Relaxed structures from a DFT study of SiH3Cl adsorbed on Co/Si-terminated CoSi(100) precovered with 3.2 Me-amd per nm²

They can include metastable forms and reference structures, such as a clean host or a free molecule. Learned potentials proposed many of the starting structures, and made any amorphous part.

A slab (C20ClCo64H48N10Si65), relaxed in rev-vdW-DF2 with the first 64 atoms held:
208
Lattice="12.4992 0 0 0 12.4992 0 0 0 25" pbc="T T F"
Co 0 2.219 6
Co 6.25 2.219 6
Co 3.125 5.344 6
Co 9.374 5.344 6
Co 0 8.469 6
Co 6.25 8.469 6
Co 3.125 11.594 6
Co 9.374 11.594 6
Si 0.983 0 6.055
Si 7.232 0 6.055
Si 4.107 3.125 6.055
Si 10.357 3.125 6.055
Si 0.983 6.25 6.055
Si 7.232 6.25 6.055
Si 4.107 9.374 6.055
Si 10.357 9.374 6.055
Si 4.687 0.58 6.874
Si 10.937 0.58 6.874
Co 2.468 1.562 6.929
Co 8.718 1.562 6.929
Si 1.562 3.704 6.874
Si 7.812 3.704 6.874
Co 5.593 4.687 6.929
Co 11.842 4.687 6.929
Si 4.687 6.829 6.874
Si 10.937 6.829 6.874
Co 2.468 7.812 6.929
Co 8.718 7.812 6.929
Si 1.562 9.954 6.874
Si 7.812 9.954 6.874
Co 5.593 10.937 6.929
Co 11.842 10.937 6.929
Co 4.687 2.468 8.21
Co 10.937 2.468 8.21
Co 1.562 5.593 8.21
Co 7.812 5.593 8.21
Co 4.687 8.718 8.21
Co 10.937 8.718 8.21
Co 1.562 11.842 8.21
Co 7.812 11.842 8.21
Si 0.58 1.562 8.264
Si 6.829 1.562 8.264
Si 3.704 4.687 8.264
Si 9.954 4.687 8.264
Si 0.58 7.812 8.264
Si 6.829 7.812 8.264
Si 3.704 10.937 8.264
Si 9.954 10.937 8.264
Co 5.344 0 9.139
Co 11.594 0 9.139
Si 3.125 0.983 9.084
Si 9.374 0.983 9.084
Co 2.219 3.125 9.139
Co 8.469 3.125 9.139
Si 0 4.107 9.084
Si 6.25 4.107 9.084
Co 5.344 6.25 9.139
Co 11.594 6.25 9.139
Si 3.125 7.232 9.084
Si 9.374 7.232 9.084
Co 2.219 9.374 9.139
Co 8.469 9.374 9.139
Si 0 10.357 9.084
Si 6.25 10.357 9.084
Co 0.025 2.226 10.43
Co 6.26 2.228 10.404
Co 3.125 5.334 10.425
Co 9.406 5.356 10.423
Co 0.008 8.463 10.429
Co 6.265 8.471 10.415
Co 3.137 11.595 10.423
Co 9.403 11.598 10.421
Si 4.095 3.115 10.484
Si 10.382 3.134 10.49
Si 0.979 6.222 10.511
Si 7.242 6.26 10.468
Si 4.099 9.365 10.485
Si 10.369 9.376 10.487
Si 0.984 12.494 10.498
Si 7.239 12.483 10.473
Si 4.697 0.546 11.308
Si 10.978 0.564 11.316
Co 8.713 1.582 11.303
Si 7.83 3.701 11.286
Co 5.594 4.694 11.303
Si 4.687 6.806 11.306
Si 10.982 6.797 11.338
Co 2.473 7.744 11.325
Co 8.719 7.821 11.322
Si 1.555 9.919 11.293
Si 7.827 9.931 11.316
Co 5.607 10.899 11.335
Co 11.848 10.919 11.35
Co 2.48 1.521 11.362
Si 1.582 3.664 11.361
Co 11.873 4.656 11.372
Co 4.727 2.457 12.564
Co 10.981 2.461 12.599
Co 1.596 5.588 12.643
Co 7.859 5.569 12.565
Co 4.694 8.681 12.555
Co 10.968 8.717 12.609
Co 1.587 11.812 12.591
Co 7.843 11.811 12.574
Si 6.843 1.532 12.71
Si 9.977 4.605 12.833
Si 3.713 4.703 12.78
Si 6.827 7.789 12.788
Si 3.733 10.926 12.824
Si 9.96 10.862 12.816
Si 0.603 1.533 12.876
Si 0.571 7.767 12.856
Co 2.236 9.288 13.334
Si 9.411 0.894 13.362
Si 6.286 4.037 13.389
Si 9.43 7.159 13.387
Co 5.414 12.441 13.414
Co 2.37 2.992 13.5
Co 5.397 6.151 13.516
Co 11.526 12.404 13.532
Si 3.2 0.804 13.582
Co 8.437 3.005 13.608
Co 11.558 6.088 13.56
Si 3.23 7.15 13.639
Co 8.445 9.256 13.568
Si 6.266 10.221 13.564
Si 0.109 10.329 13.625
Si 0.176 4.009 13.705
H 8.924 3.638 14.927
H 3.936 9.997 15.279
N 2.945 0.679 15.406
N 3.116 2.933 15.358
H 3.451 4.951 15.356
H 7.501 5.999 15.407
N 5.486 6.546 15.408
H 1.09 8.599 15.439
N 6.005 9.913 15.367
N 12.264 3.78 15.503
N 11.349 5.89 15.486
N 3.219 7.029 15.509
N 8.268 9.599 15.475
N 0.004 10.316 15.486
H 2.195 11.263 15.454
N 11.39 12.316 15.48
H 0.646 1.896 15.634
Si 7.591 2.462 15.561
H 1.164 6.654 15.625
H 10.847 7.878 15.628
H 10.326 9.695 15.638
Cl 6.263 0.622 15.67
H 10.455 1.678 15.726
H 9.403 0.269 15.951
C 3.685 4.098 15.982
C 4.735 10.136 16.02
C 10.42 0.665 16.144
C 3.234 1.823 16.05
H 4.782 4.027 16.067
C 11.607 4.773 16.143
C 6.762 6.398 16.111
C 4.431 6.881 16.122
C 7.127 9.848 16.098
C 2.359 12.094 16.146
H 6.603 3.409 16.184
C 10.698 6.967 16.207
C 0.722 9.295 16.201
C 11.938 11.331 16.169
C 0.302 2.692 16.305
C 2.029 6.712 16.297
H 9.607 6.808 16.31
C 9.453 9.797 16.28
H 4.678 11.156 16.422
H 7.139 7.367 16.481
H 1.386 12.411 16.546
H 1.606 9.676 16.744
H 9.458 10.805 16.721
H 8.4 2.079 16.772
H 2.115 5.729 16.781
H 4.556 9.416 16.83
H 1.153 3.037 16.913
H 0.085 8.745 16.912
H 12.051 2.272 16.985
H 3.275 4.254 16.997
H 6.677 5.697 16.96
H 2.974 11.75 16.993
H 1.831 7.447 17.09
H 9.531 9.072 17.113
H 10.531 0.726 17.238
H 11.125 7.127 17.214
C 3.684 1.811 17.488
H 4.618 2.379 17.597
C 11.191 4.552 17.577
C 4.52 7.02 17.623
C 7.102 10.117 17.583
H 10.673 3.586 17.669
C 11.975 11.283 17.681
H 3.872 0.792 17.842
H 7.572 11.093 17.788
H 10.508 5.327 17.933
H 5.44 7.543 17.915
H 3.663 7.566 18.033
H 6.085 10.153 17.981
H 0.429 10.864 18.026
H 2.931 2.277 18.147
H 4.551 6.027 18.105
H 7.671 9.356 18.138
H 11.176 10.647 18.093
H 11.876 12.28 18.123
H 12.065 4.521 18.25

A slab (C20ClCo64H48N10Si65), relaxed in rev-vdW-DF2 with the first 64 atoms held:
208
Lattice="12.4992 0 0 0 12.4992 0 0 0 25" pbc="T T F"
Co 0 2.219 6
Co 6.25 2.219 6
Co 3.125 5.344 6
Co 9.374 5.344 6
Co 0 8.469 6
Co 6.25 8.469 6
Co 3.125 11.594 6
Co 9.374 11.594 6
Si 0.983 0 6.055
Si 7.232 0 6.055
Si 4.107 3.125 6.055
Si 10.357 3.125 6.055
Si 0.983 6.25 6.055
Si 7.232 6.25 6.055
Si 4.107 9.374 6.055
Si 10.357 9.374 6.055
Si 4.687 0.58 6.874
Si 10.937 0.58 6.874
Co 2.468 1.562 6.929
Co 8.718 1.562 6.929
Si 1.562 3.704 6.874
Si 7.812 3.704 6.874
Co 5.593 4.687 6.929
Co 11.842 4.687 6.929
Si 4.687 6.829 6.874
Si 10.937 6.829 6.874
Co 2.468 7.812 6.929
Co 8.718 7.812 6.929
Si 1.562 9.954 6.874
Si 7.812 9.954 6.874
Co 5.593 10.937 6.929
Co 11.842 10.937 6.929
Co 4.687 2.468 8.21
Co 10.937 2.468 8.21
Co 1.562 5.593 8.21
Co 7.812 5.593 8.21
Co 4.687 8.718 8.21
Co 10.937 8.718 8.21
Co 1.562 11.842 8.21
Co 7.812 11.842 8.21
Si 0.58 1.562 8.264
Si 6.829 1.562 8.264
Si 3.704 4.687 8.264
Si 9.954 4.687 8.264
Si 0.58 7.812 8.264
Si 6.829 7.812 8.264
Si 3.704 10.937 8.264
Si 9.954 10.937 8.264
Co 5.344 0 9.139
Co 11.594 0 9.139
Si 3.125 0.983 9.084
Si 9.374 0.983 9.084
Co 2.219 3.125 9.139
Co 8.469 3.125 9.139
Si 0 4.107 9.084
Si 6.25 4.107 9.084
Co 5.344 6.25 9.139
Co 11.594 6.25 9.139
Si 3.125 7.232 9.084
Si 9.374 7.232 9.084
Co 2.219 9.374 9.139
Co 8.469 9.374 9.139
Si 0 10.357 9.084
Si 6.25 10.357 9.084
Co 0.005 2.216 10.424
Co 6.267 2.213 10.407
Co 3.133 5.351 10.419
Co 9.361 5.354 10.436
Co 0.024 8.482 10.431
Co 6.263 8.491 10.384
Co 3.137 11.58 10.42
Co 9.409 11.6 10.427
Si 4.101 3.107 10.464
Si 10.352 3.127 10.485
Si 0.981 6.266 10.486
Si 4.106 9.35 10.528
Si 10.378 9.385 10.493
Si 0.988 12.473 10.502
Si 7.247 12.486 10.47
Si 7.21 6.289 10.552
Si 4.697 0.539 11.304
Si 10.977 0.547 11.336
Co 2.477 1.502 11.312
Co 8.719 1.559 11.326
Si 1.559 3.685 11.268
Si 7.808 3.691 11.324
Co 5.601 4.623 11.306
Co 11.809 4.69 11.35
Si 4.713 6.841 11.265
Si 10.955 6.818 11.312
Co 8.755 7.822 11.306
Si 1.591 9.928 11.342
Si 7.836 9.897 11.339
Co 5.601 10.908 11.33
Co 2.494 7.785 11.355
Co 11.878 10.914 11.381
Co 4.699 2.439 12.529
Co 10.949 2.467 12.599
Co 1.551 5.588 12.571
Co 7.798 5.583 12.645
Co 10.993 8.698 12.601
Co 1.628 11.841 12.625
Co 7.886 11.836 12.566
Co 4.767 8.665 12.672
Si 0.593 1.507 12.798
Si 6.814 1.52 12.763
Si 9.906 4.594 12.834
Si 3.692 4.685 12.775
Si 3.732 10.928 12.819
Si 10.02 10.89 12.833
Si 0.599 7.786 12.853
Co 2.191 3.073 13.326
Co 5.348 6.179 13.265
Si 9.47 0.893 13.425
Si 0.074 3.997 13.434
Si 9.385 7.175 13.378
Si 6.354 10.251 13.386
Co 2.327 9.249 13.47
Co 5.413 12.36 13.507
Si 3.284 0.936 13.59
Co 8.396 2.967 13.564
Si 6.245 3.985 13.551
Co 11.544 6.088 13.596
Si 3.173 7.074 13.603
Co 8.5 9.291 13.566
Co 11.636 12.403 13.578
Si 0.156 10.274 13.659
Si 6.835 7.753 13.798
H 12.148 6.386 14.959
H 3.88 3.979 15.246
N 5.495 0.203 15.391
N 3.353 1.042 15.437
N 5.939 3.755 15.354
H 2.021 5.038 15.439
N 2.837 6.964 15.421
N 2.784 9.257 15.377
H 7.529 12.275 15.419
H 1.442 1.824 15.47
N 8.121 3.073 15.462
H 0.312 8.096 15.476
N 8.507 9.485 15.519
N 12.42 10.131 15.49
H 9.743 11.169 15.474
H 2.546 11.313 15.49
N 11.956 12.385 15.527
Si 10.575 5.903 15.63
N 6.921 7.831 15.638
H 11.79 1.955 15.726
H 10.138 2.757 15.701
H 9.305 5.117 15.678
H 5.38 6.472 15.762
C 4.667 3.946 16.011
C 4.473 0.659 16.09
C 7.012 3.406 16.091
C 2.201 5.865 16.14
C 2.946 8.152 16.07
C 3.018 10.511 16.064
H 4.1 10.721 16.119
C 6.685 12.293 16.117
C 2.223 1.543 16.188
C 0.007 8.865 16.192
C 9.331 10.466 16.206
C 12.214 11.266 16.185
C 9.228 2.658 16.287
H 10.196 7.18 16.32
C 7.777 8.674 16.258
C 11.755 1.061 16.357
C 6.204 6.83 16.4
H 1.224 6.17 16.537
H 6.565 11.267 16.521
H 9.091 1.596 16.561
H 4.631 4.879 16.591
H 6.851 5.971 16.644
H 11.533 8.565 16.609
H 4.435 3.114 16.686
H 10.167 9.976 16.722
H 2.455 2.441 16.787
H 1.821 0.767 16.857
H 10.784 1.011 16.863
H 6.933 0.473 16.951
H 2.798 5.487 16.987
H 0.743 8.88 17.005
H 8.766 11.046 16.957
H 0.008 1.18 17.147
H 2.605 10.516 17.089
H 9.36 3.252 17.204
Cl 11.595 4.939 17.304
H 5.774 7.231 17.329
C 3.268 8.174 17.546
C 4.52 0.67 17.601
C 6.97 3.457 17.6
H 4.139 8.822 17.73
C 12.248 11.252 17.696
C 7.865 8.627 17.761
H 3.496 7.17 17.918
H 3.555 0.93 18.046
H 5.268 1.377 17.984
H 7.274 2.498 18.047
H 5.982 3.726 17.982
H 7.689 4.21 17.964
H 4.808 12.172 17.969
H 7.99 7.585 18.093
H 2.437 8.574 18.149
H 8.71 9.205 18.144
H 12.234 10.239 18.106
H 0.655 11.755 18.072
H 11.388 11.799 18.108
H 6.943 9.013 18.228

A slab (C20ClCo64H48N10Si65), relaxed in rev-vdW-DF2 with the first 64 atoms held:
208
Lattice="12.4992 0 0 0 12.4992 0 0 0 25" pbc="T T F"
Co 0 2.219 6
Co 6.25 2.219 6
Co 3.125 5.344 6
Co 9.374 5.344 6
Co 0 8.469 6
Co 6.25 8.469 6
Co 3.125 11.594 6
Co 9.374 11.594 6
Si 0.983 0 6.055
Si 7.232 0 6.055
Si 4.107 3.125 6.055
Si 10.357 3.125 6.055
Si 0.983 6.25 6.055
Si 7.232 6.25 6.055
Si 4.107 9.374 6.055
Si 10.357 9.374 6.055
Si 4.687 0.58 6.874
Si 10.937 0.58 6.874
Co 2.468 1.562 6.929
Co 8.718 1.562 6.929
Si 1.562 3.704 6.874
Si 7.812 3.704 6.874
Co 5.593 4.687 6.929
Co 11.842 4.687 6.929
Si 4.687 6.829 6.874
Si 10.937 6.829 6.874
Co 2.468 7.812 6.929
Co 8.718 7.812 6.929
Si 1.562 9.954 6.874
Si 7.812 9.954 6.874
Co 5.593 10.937 6.929
Co 11.842 10.937 6.929
Co 4.687 2.468 8.21
Co 10.937 2.468 8.21
Co 1.562 5.593 8.21
Co 7.812 5.593 8.21
Co 4.687 8.718 8.21
Co 10.937 8.718 8.21
Co 1.562 11.842 8.21
Co 7.812 11.842 8.21
Si 0.58 1.562 8.264
Si 6.829 1.562 8.264
Si 3.704 4.687 8.264
Si 9.954 4.687 8.264
Si 0.58 7.812 8.264
Si 6.829 7.812 8.264
Si 3.704 10.937 8.264
Si 9.954 10.937 8.264
Co 5.344 0 9.139
Co 11.594 0 9.139
Si 3.125 0.983 9.084
Si 9.374 0.983 9.084
Co 2.219 3.125 9.139
Co 8.469 3.125 9.139
Si 0 4.107 9.084
Si 6.25 4.107 9.084
Co 5.344 6.25 9.139
Co 11.594 6.25 9.139
Si 3.125 7.232 9.084
Si 9.374 7.232 9.084
Co 2.219 9.374 9.139
Co 8.469 9.374 9.139
Si 0 10.357 9.084
Si 6.25 10.357 9.084
Co 0.015 2.224 10.423
Co 6.272 2.217 10.418
Co 3.137 5.335 10.417
Co 9.389 5.344 10.427
Co 0.01 8.472 10.424
Co 6.265 8.476 10.423
Co 3.141 11.605 10.418
Co 9.396 11.608 10.423
Si 7.237 -0.001 10.5
Si 4.11 3.105 10.485
Si 10.357 3.111 10.495
Si 0.978 6.244 10.473
Si 7.241 6.244 10.489
Si 4.109 9.381 10.485
Si 10.359 9.372 10.498
Si 0.982 12.492 10.496
Si 4.705 0.559 11.32
Si 10.96 0.555 11.337
Si 1.595 3.68 11.309
Si 7.836 3.692 11.328
Co 5.606 4.657 11.282
Co 11.838 4.675 11.327
Si 4.694 6.813 11.292
Si 10.953 6.804 11.337
Co 2.479 7.767 11.292
Co 8.74 7.765 11.327
Si 1.563 9.919 11.297
Si 7.817 9.941 11.284
Co 5.606 10.919 11.348
Co 2.481 1.531 11.354
Co 8.734 1.543 11.357
Co 11.856 10.915 11.351
Co 4.724 2.466 12.595
Co 10.968 2.458 12.611
Co 1.594 5.608 12.573
Co 7.858 5.625 12.612
Co 4.726 8.719 12.573
Co 10.97 8.703 12.595
Co 1.608 11.795 12.582
Co 7.863 11.826 12.597
Si 0.612 1.515 12.802
Si 6.855 1.534 12.794
Si 3.721 4.665 12.782
Si 9.947 4.658 12.817
Si 0.575 7.78 12.831
Si 6.848 7.813 12.822
Si 3.735 10.926 12.83
Si 10.002 10.94 12.844
Co 8.481 9.335 13.328
Si 0.109 4 13.397
Si 6.306 4.075 13.417
Co 5.329 6.191 13.405
Si 3.215 7.171 13.443
Co 2.247 9.283 13.366
Co 2.254 3.042 13.497
Co 8.462 3.029 13.526
Co 5.396 12.421 13.468
Co 11.664 12.4 13.507
Si 3.176 0.877 13.596
Si 9.448 0.902 13.625
Co 11.607 6.08 13.558
Si 9.507 7.21 13.617
Si 0.089 10.266 13.628
Si 6.322 10.282 13.606
N 2.737 0.746 15.412
N 9.06 0.725 15.438
H 11.48 2.012 15.442
N 2.626 3.043 15.423
H 5.593 8.108 15.424
N 5.891 10.182 15.414
H 2.562 11.168 15.374
H 9.494 11.18 15.41
N 5.645 12.468 15.397
N 11.919 12.466 15.436
H 4.996 1.947 15.497
N 8.567 2.978 15.465
H 2.899 5.114 15.472
N 11.471 6.102 15.489
N 9.427 7.155 15.465
H 0.249 8.162 15.531
H 7.854 8.504 15.46
N 12.354 10.201 15.473
H 8.233 5.031 15.589
H 0.993 5.702 15.666
H 6.675 1.724 15.903
C 5.684 1.278 16.028
C 11.874 1.252 16.129
C 8.766 1.848 16.13
C 2.707 1.907 16.099
C 3.026 4.25 16.132
C 5.421 8.976 16.077
C 5.806 11.361 16.093
C 12.158 11.367 16.134
C 9.101 11.933 16.107
C 2.679 11.977 16.113
C 8.166 4.148 16.233
C 10.43 6.566 16.152
C 8.384 7.865 16.186
C 0.208 9.009 16.225
H 4.327 9.029 16.239
C 0.082 5.554 16.252
H 0.387 1.571 16.423
H 4.099 4.216 16.407
H 12.468 4.463 16.414
H 8.093 11.606 16.397
H 7.111 4.065 16.57
H 7.644 7.183 16.644
H 1.201 9.1 16.71
H 3.583 11.777 16.703
H 2.944 7.149 16.82
H 1.819 11.947 16.788
H 11.24 1.239 17.03
H 8.796 8.529 16.966
H 5.919 8.793 17.044
H 11.959 8.78 17.002
H 9.743 11.94 16.999
H 5.423 1.264 17.097
H 8.797 4.304 17.123
H 2.443 4.417 17.056
H 0.218 6.045 17.232
C 8.647 1.82 17.636
C 2.803 1.923 17.608
C 5.909 11.302 17.603
C 12.194 11.329 17.646
C 10.328 6.453 17.656
H 3.699 2.476 17.93
H 6.71 10.609 17.901
H 8.649 0.802 18.036
H 2.852 0.916 18.035
H 7.722 2.316 17.964
H 1.936 2.444 18.044
H 10.75 5.502 18.003
H 9.285 6.505 17.988
H 0.575 10.784 18.016
H 11.31 10.79 18.029
H 6.123 12.278 18.047
H 9.485 2.37 18.096
H 4.977 10.919 18.052
H 12.202 12.329 18.09
H 10.88 7.263 18.164
Si 3.212 7.171 18.279
Cl 5.045 6.26 18.638
H 3.288 8.569 18.79
H 2.177 6.415 19.039

A slab (C20ClCo64H48N10Si65), relaxed in rev-vdW-DF2 with the first 64 atoms held:
208
Lattice="12.4992 0 0 0 12.4992 0 0 0 25" pbc="T T F"
Co 0 2.219 6
Co 6.25 2.219 6
Co 3.125 5.344 6
Co 9.374 5.344 6
Co 0 8.469 6
Co 6.25 8.469 6
Co 3.125 11.594 6
Co 9.374 11.594 6
Si 0.983 0 6.055
Si 7.232 0 6.055
Si 4.107 3.125 6.055
Si 10.357 3.125 6.055
Si 0.983 6.25 6.055
Si 7.232 6.25 6.055
Si 4.107 9.374 6.055
Si 10.357 9.374 6.055
Si 4.687 0.58 6.874
Si 10.937 0.58 6.874
Co 2.468 1.562 6.929
Co 8.718 1.562 6.929
Si 1.562 3.704 6.874
Si 7.812 3.704 6.874
Co 5.593 4.687 6.929
Co 11.842 4.687 6.929
Si 4.687 6.829 6.874
Si 10.937 6.829 6.874
Co 2.468 7.812 6.929
Co 8.718 7.812 6.929
Si 1.562 9.954 6.874
Si 7.812 9.954 6.874
Co 5.593 10.937 6.929
Co 11.842 10.937 6.929
Co 4.687 2.468 8.21
Co 10.937 2.468 8.21
Co 1.562 5.593 8.21
Co 7.812 5.593 8.21
Co 4.687 8.718 8.21
Co 10.937 8.718 8.21
Co 1.562 11.842 8.21
Co 7.812 11.842 8.21
Si 0.58 1.562 8.264
Si 6.829 1.562 8.264
Si 3.704 4.687 8.264
Si 9.954 4.687 8.264
Si 0.58 7.812 8.264
Si 6.829 7.812 8.264
Si 3.704 10.937 8.264
Si 9.954 10.937 8.264
Co 5.344 0 9.139
Co 11.594 0 9.139
Si 3.125 0.983 9.084
Si 9.374 0.983 9.084
Co 2.219 3.125 9.139
Co 8.469 3.125 9.139
Si 0 4.107 9.084
Si 6.25 4.107 9.084
Co 5.344 6.25 9.139
Co 11.594 6.25 9.139
Si 3.125 7.232 9.084
Si 9.374 7.232 9.084
Co 2.219 9.374 9.139
Co 8.469 9.374 9.139
Si 0 10.357 9.084
Si 6.25 10.357 9.084
Co 0.025 2.224 10.43
Co 6.261 2.228 10.404
Co 3.125 5.334 10.423
Co 9.406 5.356 10.423
Co 0.007 8.462 10.43
Co 6.266 8.471 10.415
Co 3.137 11.596 10.423
Co 9.404 11.598 10.422
Si 4.096 3.115 10.483
Si 10.382 3.132 10.49
Si 0.978 6.222 10.509
Si 7.243 6.26 10.468
Si 4.099 9.367 10.483
Si 10.369 9.375 10.489
Si 0.983 12.494 10.499
Si 7.239 12.483 10.473
Si 4.697 0.547 11.307
Si 10.98 0.56 11.319
Co 8.713 1.581 11.304
Si 7.83 3.701 11.287
Co 5.594 4.694 11.303
Si 4.689 6.806 11.302
Si 10.982 6.797 11.338
Co 2.473 7.744 11.323
Co 8.719 7.821 11.323
Si 1.553 9.92 11.292
Si 7.827 9.931 11.316
Co 5.607 10.9 11.334
Co 2.48 1.521 11.364
Si 1.581 3.662 11.36
Co 11.871 4.654 11.371
Co 11.848 10.917 11.354
Co 4.695 8.682 12.55
Co 4.728 2.459 12.564
Co 10.98 2.457 12.599
Co 1.592 5.586 12.634
Co 7.857 5.569 12.566
Co 10.967 8.716 12.613
Co 1.588 11.812 12.594
Co 7.842 11.81 12.574
Si 6.844 1.533 12.711
Si 9.976 4.604 12.831
Si 3.712 4.702 12.776
Si 6.826 7.788 12.788
Si 3.734 10.929 12.824
Si 9.959 10.858 12.82
Si 0.602 1.53 12.878
Si 0.571 7.77 12.862
Co 2.24 9.29 13.329
Si 9.41 0.89 13.364
Si 6.286 4.038 13.39
Si 9.428 7.159 13.389
Co 5.414 12.444 13.414
Co 2.369 2.995 13.5
Co 5.393 6.152 13.516
Co 11.526 12.396 13.541
Si 3.202 0.808 13.581
Co 8.438 3.004 13.607
Co 11.556 6.087 13.557
Si 3.227 7.148 13.614
Co 8.442 9.255 13.571
Si 6.264 10.223 13.563
Si 0.121 10.325 13.641
Si 0.174 4.008 13.701
H 8.927 3.639 14.924
H 3.508 4.945 15.34
H 3.927 9.99 15.272
N 2.942 0.684 15.404
N 3.119 2.937 15.362
H 7.475 6.025 15.427
N 5.455 6.553 15.409
N 5.995 9.919 15.364
H 2.222 11.257 15.441
N 12.259 3.777 15.497
N 11.344 5.885 15.482
H 1.11 6.819 15.539
N 3.187 7.023 15.475
H 1.479 8.872 15.519
N 8.257 9.596 15.479
N 0.019 10.316 15.502
N 11.372 12.299 15.496
H 0.641 1.893 15.629
Si 7.591 2.467 15.561
H 10.862 7.877 15.627
Cl 6.265 0.627 15.675
H 10.446 1.665 15.677
H 10.313 9.667 15.652
H 9.396 0.276 16.025
C 3.694 4.098 15.989
C 4.723 10.138 16.014
C 3.23 1.825 16.052
H 4.785 4.003 16.117
C 11.603 4.768 16.138
C 6.725 6.412 16.125
C 4.388 6.88 16.11
C 7.116 9.849 16.099
C 2.347 12.096 16.131
C 10.421 0.677 16.152
H 6.603 3.418 16.178
C 1.968 6.695 16.208
C 10.703 6.966 16.205
C 0.812 9.366 16.244
C 11.887 11.295 16.18
C 0.301 2.691 16.299
H 9.609 6.819 16.304
C 9.439 9.773 16.292
H 4.658 11.16 16.412
H 1.959 5.643 16.531
H 7.09 7.381 16.508
H 1.353 12.398 16.49
H 0.194 8.6 16.733
H 9.452 10.775 16.745
H 8.398 2.092 16.775
H 4.547 9.42 16.827
H 1.157 3.039 16.9
H 12.057 2.273 16.986
H 3.249 4.283 16.985
H 6.637 5.703 16.968
H 1.452 9.838 17.008
H 2.94 11.768 17
H 1.827 7.32 17.102
H 9.503 9.039 17.117
H 10.59 0.816 17.231
H 11.127 7.119 17.214
C 3.673 1.811 17.492
H 4.611 2.373 17.604
C 11.186 4.545 17.572
C 4.455 7.022 17.612
C 7.088 10.112 17.584
H 10.656 3.585 17.659
C 11.83 11.161 17.688
H 3.853 0.792 17.849
H 7.575 11.079 17.796
H 10.513 5.326 17.934
H 5.377 7.533 17.916
H 3.6 7.584 18.006
H 11.598 10.126 17.975
H 6.069 10.167 17.977
H 2.921 2.285 18.147
H 4.462 6.031 18.099
H 7.639 9.339 18.141
H 0.31 11.405 18.131
H 11.084 11.812 18.149
H 12.06 4.498 18.243
